Computed values

With r2SCAN+rVV10, we obtain for tetragonal Cd₂AlAsCl₄ (#88) a density of 3.68 g/cc and a cohesion energy of 3.05 eV per atom.

With r2SCAN+rVV10, we obtain for V2Ga5 (P4/mbm) a density of 7.00 g/cc, a formation energy with respect to competing phases of -88 meV per atom, a cohesion energy of 3.89 eV per atom and a density of states at the Fermi level of 0.19 per eV per atom.